Simulation summary

Task: estimate the r2SCAN result for Ca₄InGa₂ (#166).
Answer: Ca–Ga nearest-neighbor distance 3.15 Å and Ca–In nearest-neighbor distance 3.23 Å